DFT results

With r2SCAN meta-GGA, we obtain for Li3Lu(BO3)2 in P21/c an electron mass parallel to the b-axis of 0.54 m₀, an electron effective mass at 9° from c* of 0.59 m₀ and an electron effective mass at 9° from the a axis of 0.77 m₀.
With r2SCAN+U, we obtain for Cr2PaNpO8 in C2, No. 5 a m_e* (13° from [001]) of 16 m₀.
With r2SCAN+rVV10, we obtain for NaCuThTe3 in Cmcm, No. 63 an electron effective mass along the a axis of 0.48 m₀, an electron mass parallel to the b-axis of 1.1 m₀ and an electron m* (∥ c) of 1.9 m₀.
Calculations on RbYZnS3 in Cmcm with r2SCAN+rVV10 yield an electron effective mass along the a axis of 0.33 m₀, an electron m* (∥ c) of 1.4 m₀ and an electron mass parallel to the b-axis of 1.6 m₀.
Calculations on Na3EuTi2Nb2O12 in P1, No. 1 with r2SCAN meta-GGA yield an electron effective mass at 18° from the b axis of 7.3 m₀ and an effective mass of electrons at an angle of 18° to the normal of the (100) plane of 14 m₀.
Calculations on NaLi2NpO4 in Cm, No. 8 with r2SCAN meta-GGA yield an electron mass parallel to the b-axis of 2.0 m₀ and a m_e* (2° from [001]) of 14 m₀.
Calculations on K2LaYTe4 in P2/m, No. 10 with r2SCAN+rVV10 yield an electron effective mass at 4° from the a axis of 0.51 m₀, an electron mass parallel to the b-axis of 0.53 m₀ and an electron effective mass at 4° from c* of 0.81 m₀.
With r2SCAN meta-GGA, we obtain for TlCrO4F in C2/m, No. 12 an electron effective mass at 13° from c* of 1.1 m₀, an electron mass parallel to the b-axis of 1.6 m₀ and an electron effective mass at 13° from the a axis of 7.4 m₀.
Calculations on TlPtH2Cl8 in C2/m with r2SCAN+rVV10 yield an electron m* (∥ c) of 3.8 m₀ and an electron mass parallel to the b-axis of 30 m₀.
Calculations on C2H8N8O6Sr in C2/c, No. 15 with r2SCAN+rVV10 yield an effective mass of electrons at an angle of 8° to the normal of the (100) plane of 17 m₀, an electron mass parallel to the b-axis of 21 m₀ and a m_e* (8° from [001]) of 40 m₀.
Calculations on C12H9BrN2O in P-1, No. 2 with r2SCAN+rVV10 yield an electron effective mass along a direction 8° from [01−1] of 4.1 m₀, an electron effective mass along a direction 18° from [1−1−1] of 5.8 m₀ and an electron effective mass along a direction 27° from [111] of 7.7 m₀.
With r2SCAN+rVV10, we obtain for C10H16N10S2Zn in C2/c, No. 15 a m_e* (7° from [001]) of 6.0 m₀, an effective mass of electrons at an angle of 7° to the normal of the (100) plane of 16 m₀ and an electron mass parallel to the b-axis of 28 m₀.
With r2SCAN+U, we obtain for BaMn2Si2O7 in C2/c, No. 15 an electron mass parallel to the b-axis of 0.44 m₀, an electron effective mass at 21° from the a axis of 0.45 m₀ and an electron effective mass along a direction 7° from [101] of 0.46 m₀.
With r2SCAN meta-GGA, we obtain for Li2AuPS4 in I-4 an electron eff. mass (ab plane) of 0.97 m₀.
Calculations on SbPoBr in P3m1 with r2SCAN+rVV10 yield an electron eff. mass (ab plane) of 0.11 m₀ and an electron m* (∥ c) of 0.17 m₀.
Calculations on Tl9GdTe6 in I4/m, No. 87 with r2SCAN+rVV10 yield an electron eff. mass (ab plane) of 0.28 m₀ and an electron m* (∥ c) of 0.15 m₀.
With r2SCAN meta-GGA, we obtain for Pa2PoO7 in R-3m an electron eff. mass (ab plane) of 8.7 m₀ and an electron m* (∥ c) of 28 m₀.
With r2SCAN meta-GGA, we obtain for ε-In2S3 an electron eff. mass (ab plane) of 0.11 m₀ and an electron m* (∥ c) of 0.11 m₀.
With r2SCAN+rVV10, we obtain for AgTcH2Cl8 in P-1, No. 2 a m_e* (2° from [001]) of 0.81 m₀, an electron effective mass along a direction 11° from [110] of 10 m₀ and an electron effective mass along a direction 7° from [1−10] of 38 m₀.
With r2SCAN+rVV10, we obtain for LiTl2USe4 in P2/m, No. 10 an electron mass parallel to the b-axis of 2.6 m₀, a m_e* (6° from [001]) of 4.6 m₀ and an effective mass of electrons at an angle of 6° to the normal of the (100) plane of 20 m₀.
Calculations on Sr2EuSbO6 in R-3, No. 148 with r2SCAN meta-GGA yield an electron eff. mass (ab plane) of 8.8 m₀ and an electron m* (∥ c) of 4.8 m₀.
Calculations on Gd6MnSi2S14 in P3, No. 143 with r2SCAN meta-GGA yield an electron eff. mass (ab plane) of 2.3 m₀ and an electron m* (∥ c) of 1.2 m₀.
With r2SCAN+rVV10, we obtain for Ca2MnSe3 in Cmcm an electron effective mass along the a axis of 0.44 m₀, an electron mass parallel to the b-axis of 0.84 m₀ and an electron m* (∥ c) of 0.87 m₀.
With r2SCAN meta-GGA, we obtain for ZrGeO4 in I41/amd an electron eff. mass (ab plane) of 0.96 m₀ and an electron m* (∥ c) of 0.51 m₀.
Calculations on YCrMoO6 in P-31c, No. 163 with r2SCAN+U yield an electron eff. mass (ab plane) of 2.8 m₀ and an electron m* (∥ c) of 1.6 m₀.
With r2SCAN meta-GGA, we obtain for Li4PdCrO6 in C2, No. 5 an electron effective mass along a direction 10° from [10−1] of 7.3 m₀, an electron effective mass along a direction 10° from [101] of 16 m₀ and an electron mass parallel to the b-axis of 16 m₀.
Calculations on NaMgNiIO6 in P312, No. 149 with r2SCAN meta-GGA yield an electron eff. mass (ab plane) of 0.66 m₀ and an electron m* (∥ c) of 0.46 m₀.
Calculations on HfB2O5 in P21/c with r2SCAN meta-GGA yield an effective mass of electrons at an angle of 14° to the normal of the (100) plane of 1.6 m₀, a m_e* (14° from [001]) of 2.5 m₀ and an electron mass parallel to the b-axis of 5.8 m₀.
With r2SCAN+rVV10, we obtain for Ba2AuP in R3m, No. 160 an electron eff. mass (ab plane) of 0.43 m₀ and an electron m* (∥ c) of 0.60 m₀.
With r2SCAN meta-GGA, we obtain for KNpV2O8 in C2/m an electron effective mass along the a axis of 1.2 m₀ and an electron mass parallel to the b-axis of 1.3 m₀.
Calculations on KCaAs in P4/nmm, No. 129 with r2SCAN+rVV10 yield an electron eff. mass (ab plane) of 0.24 m₀ and an electron m* (∥ c) of 0.40 m₀.
With r2SCAN meta-GGA, we obtain for Bi2ZnO5 in Pbca, No. 61 an electron effective mass along the a axis of 0.41 m₀, an electron m* (∥ c) of 0.43 m₀ and an electron mass parallel to the b-axis of 0.45 m₀.